Relaxed structures from a DFT study of the aqueous cleavage of the Si-Sb bond of Si(OH)3-SbH2 (a cluster model of antimony-doped silicon) by water; 3 further explicit waters

They can include metastable forms and fragments. Learned potentials proposed many of the starting structures.

The reactants' complex (13 H, 7 O, 1 Sb and 1 Si atoms, singlet), relaxed in B3LYP-D4 in a continuum of water:
22
pbc="F F F"
O -1.357 -0.605 1.401
Si 0.184 -0.155 1.733
O 0.479 -0.975 3.136
O 1.251 -0.712 0.6
Sb 0.386 2.429 1.834
O 1.674 0.945 -1.465
O -0.512 -0.289 -2.589
O 0.245 -2.546 -1.266
O -2.376 0.596 -0.78
H -1.778 -0.17 0.609
H 1.368 -0.91 3.515
H 1.484 -0.079 -0.139
H -0.406 2.463 3.359
H 1.929 2.307 2.583
H 0.9 0.628 -1.99
H -1.75 0.338 -1.501
H -0.295 -1.187 -2.226
H -0.697 -0.412 -3.532
H 1.441 1.846 -1.19
H 0.603 -2.023 -0.513
H -0.499 -3.045 -0.893
H -2.274 1.556 -0.688

The products' complex (13 H, 7 O, 1 Sb and 1 Si atoms, singlet), relaxed in B3LYP-D4 in a continuum of water:
22
pbc="F F F"
O 1.595 0.252 -0.357
Si 1.111 1.444 0.677
O 2.29 2.576 0.684
O 1.006 0.756 2.15
Sb -1.043 -0.436 -2.928
O -0.278 2.143 0.194
O -0.913 -1.179 2.068
O 0.608 -2.329 0.142
O -2.419 0.53 0.498
H 1.552 0.43 -1.311
H 2.133 3.414 1.144
H 0.314 0.059 2.272
H -1.363 -0.383 -4.618
H 0.098 -1.702 -3.138
H -0.418 -1.762 1.435
H -1.111 1.601 0.279
H 1.037 -1.475 -0.087
H -1.201 -1.743 2.801
H -2.497 0.096 -0.368
H 1.328 -2.895 0.46
H -2.015 -0.154 1.084
H 0.185 0.757 -3.082

An intermediate (13 H, 7 O, 1 Sb and 1 Si atoms, singlet), relaxed in B3LYP-D4 in a continuum of water:
22
pbc="F F F"
O -0.199 -2.032 -1.997
Si -0.215 -0.647 -0.993
O 1.329 -0.152 -1.43
O -1.492 0.192 -1.696
Sb -0.517 -1.799 1.316
O -2.84 1.757 0.145
O -0.11 1.202 0.117
O 3.354 0.321 0.395
O 1.539 1.146 2.252
H -0.904 -2.676 -1.84
H 1.743 -0.771 -2.053
H -1.923 -0.302 -2.41
H -1.826 -0.787 1.774
H -1.595 -2.971 0.662
H -2.631 1.162 -0.609
H -3.315 1.197 0.778
H 0.441 1.195 0.947
H -1.01 1.509 0.371
H 3.905 1.047 0.065
H 2.661 0.189 -0.295
H 1.313 0.385 2.809
H 2.295 0.837 1.691

An intermediate (13 H, 7 O, 1 Sb and 1 Si atoms, singlet), relaxed in B3LYP-D4 in a continuum of water:
22
pbc="F F F"
O -2.484 0.068 1.044
Si -2.138 0.583 -0.454
O -3.605 0.815 -1.129
O -1.202 -0.476 -1.307
Sb 0.576 -1.01 2.396
O -1.196 1.929 -0.507
O 1.55 1.776 -0.119
O 2.607 -2.176 -0.24
O 1.446 -0.32 -1.55
H -1.708 -0.216 1.606
H -3.659 1.148 -2.037
H -1.528 -1.383 -1.426
H 0.733 -1.287 4.096
H 1.392 0.512 2.554
H 0.583 1.956 -0.175
H -1.553 2.756 -0.147
H 1.59 0.531 -0.972
H 1.693 1.494 0.802
H 2.192 -2.055 0.656
H 2.35 -3.071 -0.519
H 0.455 -0.467 -1.515
H 1.905 -1.107 -1.056
